DFT results

At the rev-vdW-DF2 level, the dissociation of adsorbed HCHO into adsorbed HCO and H on the Si/Ti-terminated Ti$_{5}$Si$_{3}$(0001) surface (remark: this method missed its lab check; the program warned about an electronic state) shows an intrinsic activation energy of the surface step, from the adsorbed reactant of 0.79 eV and a TS energy vs. gas-phase reactant of -2.37 eV.